1. BeCN₂ [I4̄m2], (112) surface plane: DFT (r2SCAN) surface energy σ 0.64 J m⁻²
2. L21 Ni₂NbGa, (331) surface plane, ISPIN = 1: DFT (r2SCAN) surface energy σ 2.05 J m⁻²
3. CaCuSb [P63/mmc], (10-13) surface: DFT (r2SCAN) surface energy σ 0.82 J m⁻²
4. NbCrSi [P6̄2m], (213̄1) surface plane: DFT (r2SCAN) surface energy σ 2.40 J m⁻²
5. Pd₁₃Te₂ [C2/m], (131) surface plane: DFT (r2SCAN) surface energy σ 1.19 J m⁻²
6. Sc3CoSi2 [Pnma], (201) surface: DFT (r2SCAN) surface energy σ 1.45 J m⁻²
7. Cs₁₂Rb₃Au₄ [Im3̄m], (210) surface plane: DFT (r2SCAN) surface energy σ 0.11 J m⁻²
8. CeNiTeO₆ [P4₂nm], (110) surface plane: r2SCAN+U surface energy σ 1.01 J m⁻²